First-principles data

MnSnGeO6 (Pna2_1) / Boltzmann equation in r²SCAN+U (remark: without scattering by spins) / κL,max/κL,min at 300 K from the r²SCAN+U phonon BTE: 1.11 / r2SCAN+U BTE phonon thermal conductivity κph in the direction of poorest heat conduction at 300 K: 15.21 W/m-K / κl,avg at T = 300 K from r²SCAN+U: 15.9 W/m-K
PbCu2WO6 (Cmcm) / Boltzmann equation in r²SCAN+U (remark: without scattering by spins) / κL,max/κL,min at 300 K from the r²SCAN+U phonon BTE: 3.24 / r2SCAN+U BTE phonon thermal conductivity κph in the direction of poorest heat conduction at 300 K: 1.39 W/m-K / Tr(κph)/3 at 300 K from the phonon Boltzmann equation at the r2SCAN+U level: 2.79 W/m-K
CuZnVO4 (Imma) / Boltzmann equation in r²SCAN+U (remark: without scattering by spins) / κL,max/κL,min at 300 K from the r²SCAN+U phonon BTE: 1.53 / r2SCAN+U BTE phonon thermal conductivity κph in the direction of poorest heat conduction at 300 K: 7.13 W/m-K / κl,avg at T = 300 K from r²SCAN+U: 8.72 W/m-K
MnAl2O4 (manganese aluminate) (P4_122) / Boltzmann equation in r²SCAN+U (remark: without scattering by spins) / κL,max/κL,min at 300 K from the r²SCAN+U phonon BTE: 1.09 / lowest directional κL at 300 K (r²SCAN+U): 16.7 W/m-K / Tr(κph)/3 at 300 K from the phonon Boltzmann equation at the r2SCAN+U level: 17.13 W/m-K
ZnCoAl4O8 (F-43m) / Boltzmann equation in r²SCAN+U (remark: without scattering by spins) / κL,max/κL,min at 300 K from the r²SCAN+U phonon BTE: 1.00 / r2SCAN+U BTE phonon thermal conductivity κph in the direction of poorest heat conduction at 300 K: 28.99 W/m-K / κl,avg at T = 300 K from r²SCAN+U: 29.0 W/m-K
CuGeO3 (copper germanate) (R-3) / Boltzmann equation in r²SCAN+U (remark: without scattering by spins) / κL,max/κL,min at 300 K from the r²SCAN+U phonon BTE: 1.25 / r2SCAN+U BTE phonon thermal conductivity κph in the direction of poorest heat conduction at 300 K: 3.04 W/m-K / κl,avg at T = 300 K from r²SCAN+U: 3.30 W/m-K
Mg2VO3 (Fddd) / Boltzmann equation in r²SCAN+U (remark: without scattering by spins) / κL,max/κL,min at 300 K from the r²SCAN+U phonon BTE: 1.32 / r2SCAN+U BTE phonon thermal conductivity κph in the direction of poorest heat conduction at 300 K: 20.24 W/m-K / Tr(κph)/3 at 300 K from the phonon Boltzmann equation at the r2SCAN+U level: 23.92 W/m-K / average lattice thermal conductivity at 300 K for a grain size of 20 nm (r2SCAN+U): 6.9 W/m-K
SrW2O6 (C2/m) / Boltzmann equation in r²SCAN+U (remark: without scattering by spins) / κL,max/κL,min at 300 K from the r²SCAN+U phonon BTE: 1.92 / r2SCAN+U BTE phonon thermal conductivity κph in the direction of poorest heat conduction at 300 K: 3.02 W/m-K / Tr(κph)/3 at 300 K from the phonon Boltzmann equation at the r2SCAN+U level: 4.68 W/m-K / average lattice thermal conductivity at 300 K for a grain size of 20 nm (r2SCAN+U): 2.4 W/m-K